## TiS3(001) (P21/m)/InTaO4(010) (P2/c)
r2SCAN+rVV10 results
work of separation: 0.383 J/m²
shortest distance across: 2.99 Å
interface dipole: -0.569 eV

## V3B4(112) (Immm)/CdSe(10-10) (P63mc)
r2SCAN+rVV10 results
shortest distance across: 2.26 Å
interface dipole: 0.300 eV

## Hf2Si(211) (I4/mcm)/BeS(110) (F-43m) interface
r2SCAN+rVV10 with HSE06 band edges results
remark: this method failed a lab check: a barrier's change between two metals on one substrate
electron barrier: 1.31 eV
hole barrier: 2.77 eV

## SrF2(110) (Fm-3m) grown on LaOBr(001) (P4/nmm), lattice match 2
r2SCAN+rVV10 with HSE06 band edges results
valence offset (film less substrate): -1.32 eV
conduction offset (film less substrate): 2.73 eV

## PtGeSe(010) (Pca21) grown on SiC(100) (F-43m)
r2SCAN+rVV10 with HSE06 band edges results
valence offset (film less substrate): 1.44 eV
conduction offset (film less substrate): 0.116 eV

## TaN(100) (Fm-3m)/TiC(100) (Fm-3m)
r2SCAN+rVV10 results
work of separation: 4.39 J/m²
shortest distance across: 2.16 Å
contact potential: -1.38 eV

## ZnO(0001)A (P63mc) grown on AgCd2GaS4(110) (Pmn21), lattice match 2
r2SCAN+rVV10 with HSE06 band edges results
valence offset (film less substrate): -0.845 eV
conduction offset (film less substrate): -0.549 eV

## SrTiO3(100) (Pm-3m)/Cu2HgGeS4(001) (I-42m)
r2SCAN+rVV10 results
work of separation: 0.867 J/m²
shortest distance across: 1.93 Å
interface dipole: 0.123 eV

## RbF(100) (Fm-3m) grown on Pb2ZrTiO6(110) (I4mm) [perovskite (100)]
r2SCAN+rVV10 with HSE06 band edges results
valence offset (film less substrate): -3.48 eV

## Si3Ge(112) (P-4m2) [diamond structure (110)]/MgSiN2(010) (Pna21)
r2SCAN+rVV10 results
work of separation: 2.19 J/m²
shortest distance across: 1.76 Å
interface dipole: 1.47 eV

## Ti5Ge3 on In2AsP(001)
r2SCAN with HSE06 band edges results
remark: this method failed a lab check: a barrier's change between two contacts on one III–V crystal; this method failed a lab check: a barrier's change between two nitrides or other such compounds on Si or Ge
electron barrier: 0.0738 eV
hole barrier: 0.677 eV

## AgNbO3/CaSnO3 heterostructure grown on AgNbO3(001)
a dielectric-dependent hybrid+SOC results
hole barrier from the first layer into the second: 1.55 eV
calculated first layer's gap: 2.26 eV
calculated second layer's gap: 5.10 eV

## InSeS (space group P21/c)
r2SCAN+rVV10 results
calculated band gap: 1.59 eV

## Im-3m K(100) on Fm-3m LiCl(100)
r2SCAN+rVV10 results
remark: this method failed a lab check: work of separation
work of separation: 0.110 J/m²

## P63/mmc Co(0001) on Fm-3m TaC(100)
r2SCAN+rVV10 results
work of separation: 3.20 J/m²
shortest distance across: 2.12 Å
contact potential: 1.35 eV

## BaCeO3(001) (Pnma)/AlSb(110) (F-43m)
r2SCAN+rVV10 results
work of separation: 1.77 J/m²
shortest distance across: 1.76 Å
interface dipole: -1.80 eV

## PdHg(101) (P4/mmm)/BaTiF6(01-12) (R-3m)
r2SCAN+rVV10 results
remark: this method failed a lab check: work of separation
work of separation: 0.399 J/m²

## Sc2O2S(0001) (P63/mmc)/Ge(111) (Fd-3m)
r2SCAN+rVV10 results
work of separation: 0.653 J/m²
shortest distance across: 2.02 Å
interface dipole: -1.28 eV

## Na2S(111) (Fm-3m)/Li2Te(111) (Fm-3m)
r2SCAN+rVV10 results
work of separation: 0.731 J/m²
shortest distance across: 2.40 Å
interface dipole: -0.914 eV

## P63mc PbI2(0001) [4H polytype] on I41/amd TiO2(112)
r2SCAN+rVV10 with HSE06 band edges results
valence offset (film less substrate): 2.07 eV
conduction offset (film less substrate): 0.675 eV

## Ia-3 La2O3(110) on F-43m CdS(110)
r2SCAN+rVV10 with HSE06 band edges results
valence offset (film less substrate): -0.929 eV
conduction offset (film less substrate): 1.87 eV

## GaS(0001) (P63/mmc) grown on BeSe(110) (F-43m), lattice match 2
r2SCAN+rVV10 with HSE06 band edges results
valence offset (film less substrate): 0.313 eV
conduction offset (film less substrate): -0.745 eV

## Gd3ZrO (space group Pm-3m)
r2SCAN results
work of adhesion to Mg(0001) by r2SCAN: 1.58 J/m²
wetting ratio with Mg(0001) by r2SCAN: 1.29

## Fm-3m Pt(111) on R-3c Al2O3(11-23), fit 2
r2SCAN+rVV10 results
shortest distance across: 2.19 Å
interface dipole: 1.53 eV

## ZnSe(100) (F-43m)/Cu2CdSnS4(001) (I-42m)
r2SCAN+rVV10 results
work of separation: 1.07 J/m²
shortest distance across: 2.38 Å
interface dipole: 0.592 eV

## PtCoO2(0001) (R-3m)/K2Te(111) (Fm-3m)
r2SCAN+rVV10 results
shortest distance across: 2.64 Å
interface dipole: 4.13 eV

## CaO2H2(0001) (P-3m1) grown on CdTe(111)B (F-43m)
r2SCAN+rVV10 with HSE06 band edges results
valence offset (film less substrate): -3.02 eV
conduction offset (film less substrate): 1.83 eV

## PbMg2O4 (space group P4122)
r2SCAN results
energy of formation: -2.10 eV per atom

## CaTiO3(100) (orthorhombic perovskite structure) covered by Rh(001)
r2SCAN+rVV10 results
spacing: 1.83 Å

## Ti2GaN (space group R-3m)
r2SCAN results
net moment: 0.00 μB per atom

## P4/nmm LaOCl(001) on P4/nmm BiOI(001)
r2SCAN+rVV10 with HSE06 band edges results
valence offset (film less substrate): -0.619 eV
conduction offset (film less substrate): 2.97 eV

## MgO(100) (Fm-3m) grown on BaSnO3(100) (Pm-3m)
r2SCAN+rVV10 with HSE06 band edges results
valence offset (film less substrate): 0.159 eV
conduction offset (film less substrate): 4.27 eV